First-principles data

We ran r2SCAN on Be2MgN2 (P-3m1) and found that its highest principal lattice thermal conductivity (LTC) at room temperature from an r2SCAN phonon BTE calculation is 47.03 W m-1 K-1.
We ran r2SCAN on half-Heusler TiPtSn (F-43m) and found that its highest principal lattice thermal conductivity (LTC) at room temperature from an r2SCAN phonon BTE calculation is 18.55 W m-1 K-1.
We ran r2SCAN+rVV10 on RbCaAs (P4/nmm) and found that its highest principal lattice thermal conductivity (LTC) at room temperature from an r2SCAN phonon BTE calculation is 2.23 W m-1 K-1.
We ran r2SCAN on ScAl3N4 (Pmn21) (temperature: 300) and found that its highest principal lattice thermal conductivity (LTC) at room temperature from an r2SCAN phonon BTE calculation is 67.38 W m-1 K-1, its isotopically pure average lattice thermal conductivity at room temperature (r2SCAN, BTE) is 61.49 W m-1 K-1, its Γ_4ph/Γ_total of heat-carrying phonons at room temperature (r2SCAN, BTE) is 3.0 %, its cutoff MFP giving half of the total lattice thermal conductivity at room temperature by the BTE with the r2SCAN meta-GGA is 178.0 nm, its κ_lat along the a axis at room temperature from the phonon Boltzmann equation in r2SCAN is 63.80 W m-1 K-1 and its b-axis κl at room temperature obtained by solving the BTE with the r²SCAN functional is 52.88 W m-1 K-1.
When CaTi(BO3)2 (R-3) (temperature: 300) is calculated with r2SCAN, the highest principal lattice thermal conductivity (LTC) at room temperature from an r2SCAN phonon BTE calculation is 10.15 W m-1 K-1, the isotopically pure average lattice thermal conductivity at room temperature (r2SCAN, BTE) is 9.02 W m-1 K-1, the Γ_4ph/Γ_total of heat-carrying phonons at room temperature (r2SCAN, BTE) is 4.8 %, the cutoff MFP giving half of the total lattice thermal conductivity at room temperature by the BTE with the r2SCAN meta-GGA is 22.8 nm, the κ_lat along the a axis at room temperature from the phonon Boltzmann equation in r2SCAN is 10.15 W m-1 K-1 and the b-axis κl at room temperature obtained by solving the BTE with the r²SCAN functional is 10.15 W m-1 K-1.
We ran r2SCAN+rVV10 on YTlTe2 (R-3m) and found that its highest principal lattice thermal conductivity (LTC) at room temperature from an r2SCAN phonon BTE calculation is 1.42 W m-1 K-1.
We ran r2SCAN on Tm2BaO4 (Cmcm) and found that its highest principal lattice thermal conductivity (LTC) at room temperature from an r2SCAN phonon BTE calculation is 10.32 W m-1 K-1.
When La3BiO6 (C2/m) (temperature: 300) is calculated with r2SCAN, the highest principal lattice thermal conductivity (LTC) at room temperature from an r2SCAN phonon BTE calculation is 2.14 W m-1 K-1, the isotopically pure average lattice thermal conductivity at room temperature (r2SCAN, BTE) is 2.00 W m-1 K-1, the Γ_4ph/Γ_total of heat-carrying phonons at room temperature (r2SCAN, BTE) is 10.4 %, the cutoff MFP giving half of the total lattice thermal conductivity at room temperature by the BTE with the r2SCAN meta-GGA is 17.0 nm, the κ_lat along the a axis at room temperature from the phonon Boltzmann equation in r2SCAN is 2.11 W m-1 K-1 and the b-axis κl at room temperature obtained by solving the BTE with the r²SCAN functional is 1.88 W m-1 K-1.